At the RPBE level, a (100)-oriented Sc6Mg6ReAu11Sn12 surface (Pm) shows a RPBE adsorption energy of H of -0.60 eV, a RPBE adsorption energy of S of -1.78 eV and a DFT-RPBE ΔΔE_ads(H − S) of 1.18 eV.
At the DFT-r2SCAN level, La3Cu4Si4 (Immm) shows a bulk modulus B of 77 GPa.
According to BEEF-vdW against the same mixture relaxed again, κ-Hf9Os4B (compare: mixture) has a BEEF-vdW energy relative to the mixture of competing phases of 112 meV per atom.
At the DFT-r2SCAN level, high-temperature BaSiO3 shows a self-trapping energy for holes of 0.98 eV and a self-trapped hole (STH) level above E_v of 2.49 eV.
According to DFT-r2SCAN, CaHf2(CN2)2N2 (R-3m) has a ρ_calc of 5.92 g cm⁻³, an energy relative to competing phases of 7 meV per atom and a cohesive energy (E_coh) of 6.55 eV atom⁻¹.
At the DFT-r2SCAN level, PbGe5O12 (P-31m) shows a formation energy per atom of -1.6 eV atom⁻¹.
According to HSE06+D3, HgW2Te4 (R-3m) has a computed band-gap energy of 1.2 eV.
At the r²SCAN+rVV10 level, Cu2MgSnTe4 (I-42m) shows an atomic volume of 30 Å³ per atom.